Within r2SCAN, a La$_{8}$RuTa$_{7}$O$_{31}$N(01-1) slab in P1 is found to have a surface energy γ of 1.19 J/m².
a NaTi$_{2}$W$_{4}$Bi$_{2}$(001) slab in I4/mmm was studied in r2SCAN (remark: on (001), next to Bi and Na), where its dissociative adsorption barrier of gas-phase H$_{2}$ (r2SCAN) equals 1.39 eV and its energy of the H$_{2}$ dissociation transition state with the r2SCAN functional equals 1.39 eV.